Computed values

* NbSi2 [P6222, no. 180], Li diffusion by exchange with a vacancy, Si-substitutional, in a pair with V_Si, rich limits at Δμi = 0 or zero vacancy formation energy, whichever is reached first, without other compounds: r2SCAN (remark: this method missed its lab check; diffusion in real samples may be far faster) activation energy of diffusion with equilibrium vacancies, Nb-rich 2.37 eV, activation energy of diffusion with equilibrium vacancies, Si-rich 3.17 eV
* AlRh [Pm-3m, no. 221], Cd diffusion by exchange with a vacancy, Al-substitutional, in a pair with V_Al, rich limits at Δμi = 0 or zero vacancy formation energy, whichever is reached first, without other compounds: r2SCAN (remark: this method missed its lab check; diffusion in real samples may be far faster) activation energy of diffusion with equilibrium vacancies, Rh-rich 2.26 eV, activation energy of diffusion with equilibrium vacancies, Al-rich 4.05 eV
* W [Pm-3n, no. 223], Bi diffusion by exchange with a vacancy, substitutional on the W site, paired with V_W: PBEsol on r²SCAN geometries (remark: the same calculation in r2SCAN missed its lab check on differences between solutes) activation energy of diffusion with equilibrium vacancies 5.82 eV, extrinsic diffusion activation energy (fixed vacancy concentration) 2.07 eV
* AlOs [Pm-3m, no. 221], Ru diffusion by exchange with a vacancy, Al-substitutional, in a pair with V_Al, rich limits at Δμi = 0 or zero vacancy formation energy, whichever is reached first, without other compounds: RPBE on r²SCAN geometries (remark: the same calculation in r2SCAN missed its lab check; an upper bound; diffusion in real samples may be far faster) activation energy of diffusion with equilibrium vacancies, Os-rich 5.48 eV, activation energy of diffusion with equilibrium vacancies, Al-rich 6.20 eV
* RuSi [Pm-3m, no. 221], W diffusion by exchange with a vacancy, Ru-substitutional, in a pair with V_Ru, rich limits at Δμi = 0 or zero vacancy formation energy, whichever is reached first, without other compounds: RPBE on r²SCAN geometries (remark: the same calculation in r2SCAN missed its lab check; may not be converged with the cell's size; diffusion in real samples may be far faster) activation energy of diffusion with equilibrium vacancies, Ru-rich 4.58 eV, activation energy of diffusion with equilibrium vacancies, Si-rich 4.11 eV
* NbC [Fm-3m], Ir migration by the vacancy mechanism, on Nb's site, paired with a vacancy of Nb, rich limits set by the pure elements or spontaneous vacancies, ignoring other compounds: optB86b-vdW on r²SCAN geometries (remark: the same calculation in r2SCAN missed its lab check; diffusion in real samples may be far faster) activation energy of diffusion with equilibrium vacancies, Nb-rich 7.44 eV, activation energy of diffusion with equilibrium vacancies, C-rich 7.32 eV
* Nb [Im-3m], Li migration by the vacancy mechanism, on Nb's site, paired with a vacancy of Nb: PBEsol on r²SCAN geometries (remark: the same calculation in r2SCAN missed its lab check on differences between solutes) activation energy of diffusion with equilibrium vacancies 3.26 eV, extrinsic diffusion activation energy (fixed vacancy concentration) 0.40 eV
* Al2Cu [I4/mcm, no. 140], vanadium diffusion by exchange with a vacancy, Al-substitutional, in a pair with V_Al, rich limits at Δμi = 0 or zero vacancy formation energy, whichever is reached first, without other compounds: r2SCAN (remark: this method missed its lab check; an upper bound; diffusion in real samples may be far faster) activation energy of diffusion with equilibrium vacancies, Cu-rich 1.77 eV, activation energy of diffusion with equilibrium vacancies, Al-rich 2.01 eV
* AlNi [Pm-3m, no. 221], Sn diffusion by exchange with a vacancy, Sn_Ni + V_Ni start, lowest-energy pair with Sn on the Al site, rich limits from the elemental phases or spontaneous vacancy formation, competing phases ignored: optB86b-vdW on r²SCAN geometries (remark: the same calculation in r2SCAN missed its lab check; an upper bound; diffusion in real samples may be far faster) activation energy of diffusion with equilibrium vacancies, Ni-rich 2.87 eV, activation energy of diffusion with equilibrium vacancies, Al-rich 1.81 eV
* Ti3SiC2 [P63/mmc, no. 194], Ga diffusion by exchange with a vacancy, substitutional on the Si site, paired with V_Si: r2SCAN (remark: this method missed its lab check; diffusion in real samples may be far faster) Ea for diffusion, equilibrium cv, vs. bulk Si 2.93 eV
* Cu [Fm-3m, no. 225], La diffusion by exchange with a vacancy, substitutional on the Cu site, paired with V_Cu: PBEsol on r²SCAN geometries (remark: the same calculation in r2SCAN missed its lab check on differences between solutes) activation energy of diffusion with equilibrium vacancies 1.22 eV, extrinsic diffusion activation energy (fixed vacancy concentration) -0.03 eV
* Zr [P63/mmc, no. 194], Na diffusion by exchange with a vacancy, substitutional on the Zr site, paired with V_Zr: PBEsol on r²SCAN geometries (remark: the same calculation in r2SCAN missed its lab check on differences between solutes) activation energy of diffusion with equilibrium vacancies 2.61 eV, extrinsic diffusion activation energy (fixed vacancy concentration) 0.43 eV
* HfB2 [P6/mmm, no. 191], Ca diffusion by exchange with a vacancy, Hf-substitutional, in a pair with V_Hf, rich limits at Δμi = 0 or zero vacancy formation energy, whichever is reached first, without other compounds: PBEsol on r²SCAN geometries (remark: the same calculation in r2SCAN missed its lab check; may not be converged with the cell's size; diffusion in real samples may be far faster) activation energy of diffusion with equilibrium vacancies, Hf-rich 11.80 eV, activation energy of diffusion with equilibrium vacancies, B-rich 8.56 eV
* ZrC [Fm-3m, no. 225], Au diffusion by exchange with a vacancy, Zr-substitutional, in a pair with V_Zr, rich limits at Δμi = 0 or zero vacancy formation energy, whichever is reached first, without other compounds: r2SCAN (remark: this method missed its lab check; an upper bound; a lower path may be missing; diffusion in real samples may be far faster) activation energy of diffusion with equilibrium vacancies, Zr-rich 9.50 eV, activation energy of diffusion with equilibrium vacancies, C-rich 8.35 eV
* ZrB2 [P6/mmm, no. 191], Na diffusion by exchange with a vacancy, Zr-substitutional, in a pair with V_Zr, rich limits at Δμi = 0 or zero vacancy formation energy, whichever is reached first, without other compounds: r2SCAN (remark: this method missed its lab check; may not be converged with the cell's size; a lower, disordered structure isn't counted; diffusion in real samples may be far faster) activation energy of diffusion with equilibrium vacancies, Zr-rich 10.62 eV, activation energy of diffusion with equilibrium vacancies, B-rich 7.42 eV
* TaN [P-62m, no. 189], Be diffusion by exchange with a vacancy, Ta-substitutional, in a pair with V_Ta, rich limits at Δμi = 0 or zero vacancy formation energy, whichever is reached first, without other compounds: RPBE on r²SCAN geometries (remark: the same calculation in r2SCAN missed its lab check; may not be converged with the cell's size; diffusion in real samples may be far faster) activation energy of diffusion with equilibrium vacancies, Ta-rich 6.07 eV, activation energy of diffusion with equilibrium vacancies, N-rich 4.10 eV
* Nb2N [P-31m, no. 162], In diffusion by exchange with a vacancy, Nb-substitutional, in a pair with V_Nb, rich limits at Δμi = 0 or zero vacancy formation energy, whichever is reached first, without other compounds: optB86b-vdW on r²SCAN geometries (remark: the same calculation in r2SCAN missed its lab check; diffusion in real samples may be far faster) activation energy of diffusion with equilibrium vacancies, Nb-rich 6.00 eV, activation energy of diffusion with equilibrium vacancies, N-rich 4.43 eV
* MoSi2 [I4/mmm, no. 139], Hf diffusion by exchange with a vacancy, Mo-substitutional, in a pair with V_Mo, rich limits at Δμi = 0 or zero vacancy formation energy, whichever is reached first, without other compounds: optB86b-vdW on r²SCAN geometries (remark: the same calculation in r2SCAN missed its lab check; may not be converged with the cell's size; an upper bound; diffusion in real samples may be far faster) activation energy of diffusion with equilibrium vacancies, Mo-rich 9.31 eV, activation energy of diffusion with equilibrium vacancies, Si-rich 7.93 eV
* MoN [Pnma, no. 62], Mg diffusion by exchange with a vacancy, on the Mo site, paired with a V_Mo, axes b < c < a, rich limits from the pure elements or spontaneous vacancy formation, competing phases ignored: optB86b-vdW on r²SCAN geometries (remark: the same calculation in r2SCAN missed its lab check; the perfect host can distort, which makes this less sure; a structure wasn't relaxed in its final electronic state; diffusion in real samples may be far faster) activation energy of diffusion with equilibrium vacancies, Mo-rich 3.86 eV, activation energy of diffusion with equilibrium vacancies, N-rich 2.79 eV
* Mo3Si [Pm-3n], Ge migration by the vacancy mechanism, on Mo's site, paired with a vacancy of Mo, rich limits set by the pure elements or spontaneous vacancies, ignoring other compounds: PBEsol on r²SCAN geometries (remark: the same calculation in r2SCAN missed its lab check; an upper bound; diffusion in real samples may be far faster) activation energy of diffusion with equilibrium vacancies, Mo-rich 3.97 eV, activation energy of diffusion with equilibrium vacancies, Si-rich 3.48 eV
* AlRu [Pm-3m, no. 221], Mo diffusion by exchange with a vacancy, Mo_Ru + V_Ru start, lowest-energy pair with Mo on the Al site, rich limits from the elemental phases or spontaneous vacancy formation, competing phases ignored: PBEsol on r²SCAN geometries (remark: the same calculation in r2SCAN missed its lab check; an upper bound; diffusion in real samples may be far faster) activation energy of diffusion with equilibrium vacancies, Ru-rich 4.03 eV, activation energy of diffusion with equilibrium vacancies, Al-rich 2.78 eV
* CoSi2 [Fm-3m, no. 225], Ga diffusion by exchange with a vacancy, Si-substitutional, in a pair with V_Si, rich limits at Δμi = 0 or zero vacancy formation energy, whichever is reached first, without other compounds: r2SCAN (remark: this method missed its lab check; a structure wasn't relaxed in its final electronic state; a saddle isn't fully relaxed; an upper bound; diffusion in real samples may be far faster) activation energy of diffusion with equilibrium vacancies, Co-rich 3.25 eV, activation energy of diffusion with equilibrium vacancies, Si-rich 3.86 eV
* Pd2Si [P-62m, no. 189], Mn diffusion by exchange with a vacancy, Pd-substitutional, in a pair with V_Pd, rich limits at Δμi = 0 or zero vacancy formation energy, whichever is reached first, without other compounds: PBEsol on r²SCAN geometries (remark: the same calculation in r2SCAN missed its lab check; diffusion in real samples may be far faster) activation energy of diffusion with equilibrium vacancies, Pd-rich 3.01 eV, activation energy of diffusion with equilibrium vacancies, Si-rich 1.86 eV
* Ni3Si [Pm-3m, no. 221], Os diffusion by exchange with a vacancy, Ni-substitutional, in a pair with V_Ni, rich limits at Δμi = 0 or zero vacancy formation energy, whichever is reached first, without other compounds: RPBE on r²SCAN geometries (remark: the same calculation in r2SCAN missed its lab check; diffusion in real samples may be far faster) activation energy of diffusion with equilibrium vacancies, Ni-rich 2.52 eV, activation energy of diffusion with equilibrium vacancies, Si-rich 1.95 eV
* WC [P-6m2, no. 187], K diffusion by exchange with a vacancy, W-substitutional, in a pair with V_W, rich limits at Δμi = 0 or zero vacancy formation energy, whichever is reached first, without other compounds: PBEsol on r²SCAN geometries (remark: the same calculation in r2SCAN missed its lab check; may not be converged with the cell's size; diffusion in real samples may be far faster) activation energy of diffusion with equilibrium vacancies, W-rich 8.78 eV, activation energy of diffusion with equilibrium vacancies, C-rich 8.29 eV
* ZrSi2 [Cmcm, no. 63], Ir diffusion by exchange with a vacancy, substitutional on the Zr site, bound to V_Zr, lattice parameters c < a < b, chemical-potential bounds set by elemental phases or spontaneous vacancies, no competing compounds: r2SCAN (remark: this method missed its lab check; an upper bound; diffusion in real samples may be far faster) activation energy of diffusion with equilibrium vacancies, Zr-rich 6.63 eV, activation energy of diffusion with equilibrium vacancies, Si-rich 5.05 eV
* AlSc [Pm-3m, no. 221], Ru diffusion by exchange with a vacancy, Al-substitutional, in a pair with V_Al, rich limits at Δμi = 0 or zero vacancy formation energy, whichever is reached first, without other compounds: optB86b-vdW on r²SCAN geometries (remark: the same calculation in r2SCAN missed its lab check; the whole cell distorts, so it may depend on the cell's size; an upper bound; diffusion in real samples may be far faster) activation energy of diffusion with equilibrium vacancies, Sc-rich 2.99 eV, activation energy of diffusion with equilibrium vacancies, Al-rich 3.94 eV
* RhSi [Pnma, no. 62], Os diffusion by exchange with a vacancy, Rh sublattice, paired with V_Rh, lattice parameters b < a < c, rich limits at the elemental references or the onset of spontaneous vacancy formation, other compounds not considered: PBEsol on r²SCAN geometries (remark: the same calculation in r2SCAN missed its lab check; diffusion in real samples may be far faster) activation energy of diffusion with equilibrium vacancies, Rh-rich 5.97 eV, activation energy of diffusion with equilibrium vacancies, Si-rich 4.20 eV
* MoC [P-6m2, no. 187], Ag diffusion by exchange with a vacancy, Mo-substitutional, in a pair with V_Mo, rich limits at Δμi = 0 or zero vacancy formation energy, whichever is reached first, without other compounds: RPBE on r²SCAN geometries (remark: the same calculation in r2SCAN missed its lab check; diffusion in real samples may be far faster) activation energy of diffusion with equilibrium vacancies, Mo-rich 7.99 eV, activation energy of diffusion with equilibrium vacancies, C-rich 7.63 eV
* TiSi [Pnma, no. 62], Ta diffusion by exchange with a vacancy, on the Ti site, paired with a V_Ti, axes b < c < a, rich limits from the pure elements or spontaneous vacancy formation, competing phases ignored: r2SCAN (remark: this method missed its lab check; diffusion in real samples may be far faster) activation energy of diffusion with equilibrium vacancies, Ti-rich 7.39 eV, activation energy of diffusion with equilibrium vacancies, Si-rich 5.78 eV
* MoP [P-6m2], Zn migration by the vacancy mechanism, on P's site, paired with a vacancy of P, rich limits set by the pure elements or spontaneous vacancies, ignoring other compounds: PBEsol on r²SCAN geometries (remark: the same calculation in r2SCAN missed its lab check; diffusion in real samples may be far faster) activation energy of diffusion with equilibrium vacancies, Mo-rich 3.63 eV, activation energy of diffusion with equilibrium vacancies, P-rich 5.16 eV
* TaTiN2 [I41/amd, no. 141], Mn diffusion by exchange with a vacancy, alloy with ordered site occupancy, diffusing atom at a N lattice site, forming a pair with a missing N atom: optB86b-vdW on r²SCAN geometries (remark: the same calculation in r2SCAN missed its lab check; a lower path may be missing; diffusion in real samples may be far faster) equilibrium-vacancy diffusion activation energy with the chemical potential set by N2 4.05 eV